Computed values

r²SCAN gives vanadium on the Nb site (site 2 of 2) in α-niobium hemicarbide (Pnma) (1 of 16 replaced) a DOS near E_F (about ±0.4 eV) of 0.393 states/eV per atom. r²SCAN+D3(BJ) gives VSn2S4Se2 (C2/m) a DOS near E_F (about ±0.2 eV) of 0.191 states/eV per atom, a spin polarisation in the vicinity of the Fermi level of 66.67 % and a largest local spin magnetic moment μ_spin of 1.193 μB. r²SCAN+rVV10 predicts that AlRu4Ta3 (R-3m) (remark: doubtful: it includes the strain energy of another functional's geometry) has a ΔH_f of -0.56 eV/atom. BEEF-vdW gives a (100)-oriented surface of BiSnCu2Au2 (I4mm) (8.4 Å slab) a vacuum work function of 4.56 eV. HSE06 predicts that a neutral Zn-on-Rh antisite defect (4-fold site) in ZnRh3La2Ge4 (P-4m2) (supercell size: 30 atoms, reference: pure elements) (remark: doubtful: it includes the strain energy of another functional's geometry) has a formation enthalpy of 0.39 eV. LDA predicts that aurous iodide (C2/m) (remark: doubtful) has an electron band mass of 0.35 mₑ. r²SCAN predicts that a (001)-oriented surface of NiRuGeSi (P21) (4.6 Å slab) has a surface energy of 1.76 J/m². HSEsol gives the (10-11) surface of Ti2Se3 (R-3c) (5.2 Å film) an ionization potential of 5.21 eV. r²SCAN predicts that a (100)-oriented surface of In5Cl3I2 (C2/m) (6.3 Å slab) has an ionization potential of 5.05 eV. r²SCAN predicts that GaZn5Ca6 (Cmmm) has a ΔH_f of -0.27 eV/atom. mBEEF predicts that CoCr2C (Pnma) (remark: doubtful: it includes the strain energy of another functional's geometry) has a ΔH_f of 0.19 eV/atom. BLYP predicts that rocksalt plutonium antimonide (remark: doubtful: it includes the strain energy of another functional's geometry) has a ΔH_f of -0.73 eV/atom. Measurements on PuSb (Fm-3m) find a formation enthalpy of -0.77732 eV/atom (298 K). r²SCAN gives Zn4Mg2S5Te (Cm) an electron band mass of 0.21 mₑ. r²SCAN predicts that a neutral K-site vacancy in AgKRbP (P21/m) (32-atom simulation cell) has a net spin magnetization integrated over the cell of 1 μB and a largest local spin magnetic moment μ_spin of 0.110 μB. PET-MAD-S 1.6+D3(BJ) (machine-learned potential) predicts that Bi on the Se site (site 2 of 3) in Zn4Cd2S3Se3 (Pmm2) (1 of 6 replaced) has a substitution energy of 2.96 eV. SG4 gives a (10-10)-oriented surface of Rb2FrBr3 (P-3m1) (12.8 Å slab) (remark: doubtful: it includes the strain energy of another functional's geometry) a surface energy of 0.24 J/m².